Simulation summary

Sc2TeSeCl2 (space group C2/c) / LDA (remark: doubtful: it includes the strain energy of another functional's geometry) / formation energy from the elements: -1.97 eV atom⁻¹
KScRu2O6 (space group Imm2) / r2SCAN / volume: 11.4 Å³ per atom
KNa2BO3 (space group Pmmn), strontium incorporated on the sodium sublattice, 1/8 substitution / PBEsol (remark: doubtful) / total magnetization of the cell: 0.140 Bohr magnetons / maximum site-projected spin moment: 0.004 Bohr magnetons
ordered Hf0.5Zr0.5PdGe (space group Cm) / r2SCAN / volume: 17.6 Å³ per atom
ordered GaTe0.5Se0.375S0.125 (space group P1) / HSE06+D3(BJ) / computed widest gap in the density of states around EF: 0.841 eV / computed HOMO-LUMO gap: 0.841 eV
Ag3CuAl2 (space group P4mm) / PET-OMAD-S (machine-learned potential) / elastic constant C44: 41.00 GPa / Poisson's ratio (Hill): 0.376 / speed of sound (longitudinal, polycrystalline): 4.313 km s⁻¹ / isotropic aggregate VS: 1.923 km s⁻¹ / Debye temperature (elastic): 260.5 K
TiNbNi2Zn2 (space group P-3m1), (10-10) surface plane, 14.7 Å thick / PBEsol / work function: 4.88 eV
ZrPd3 (space group I4/mmm), neutral antisite palladium on the zirconium sublattice, Zr-rich case, periodic cell with 32 atoms / r2SCAN / defect formation enthalpy ΔHf: 3.65 eV
MnFe4Ni5 (space group P4/m), (1 0 1) surface plane, 8.9 Å thick / r2SCAN / electronic density of states near the Fermi level (within about 0.2 eV): 0.592 states/eV per atom / spin polarization around the Fermi energy: -50.60 % / maximum site-projected spin moment: 3.802 Bohr magnetons
Fe2Co3Pt2Ni (space group C2), lithium incorporated on the nickel sublattice, 1/4 substitution / HSE06 (remark: doubtful: it includes the strain energy of another functional's geometry) / ΔE_sub: -0.20 eV
SrCrF4 (space group I4/mcm), chlorine incorporated on the fluorine sublattice, 1/16 substitution / HSE06 / lattice parameter a: 5.815 Å / lattice parameter c: 11.02 Å / average distance from the dopant site to its nearest neighbor: 2.311 Å / ΔV_atom/V_atom: 4.345 %
FrCdI3 (space group C2/m), (0 0 1) surface plane, 6.1 Å thick / PBEsol / surface energy σ: 0.05 J m-2